Calculated properties

| crystal | symmetry | system | functional | remark | surface energy γ [J m⁻²] |
|---|---|---|---|---|---|
| ScZr7Ru | R3 | (3-1-21) surface | DFT (r2SCAN) | - | 1.77 |
| C<sub>8</sub>Ta<sub>7</sub>Ti<sub>5</sub> (10-14) surface | R3m | - | DFT (r2SCAN) | - | 2.63 |
| Os<sub>3</sub>PtSb<sub>12</sub>Sr (02-21) surface | R-3 | - | DFT (r2SCAN) | may be polar | 0.99 |
| CaSn<sub>4</sub>Te<sub>5</sub> (100) surface | P4/mmm | - | r2SCAN+rVV10 | perhaps lowered by a distortion | 0.35 |